r2SCAN gives Fe2O8PbSb3 (Ama2, no. 40) a net spin moment of 0.03 Bohr magnetons per atom.
LDA gives CrGaMn2N (P4/mmm, no. 123) a net spin moment of 0.41 Bohr magnetons per atom.
PBEsol predicts that Cr3SnP (P-421m) (remark: doubtful) has a net spin moment of 0.18 Bohr magnetons per atom.
SCAN gives α-MnTe (P63/mmc) (+0.8% biaxial strain in the (0001) plane) a net spin moment of 0.00 Bohr magnetons per atom.
PBE predicts that Mn12Ni9Tl2P6 (Fm-3m) has a net spin moment of 0.00 Bohr magnetons per atom.
PBE predicts that Mn2P4Sb (Pnma, no. 62) has a net spin moment of 0.00 Bohr magnetons per atom.
PBE gives Co3Si (P63/mmc, no. 194) ((0001)-layered antiferromagnetic order) a net spin moment of 0.00 Bohr magnetons per atom.
r2SCAN gives Li2O8SeV3 (R-3m, no. 166) a net spin moment of 0.36 Bohr magnetons per atom.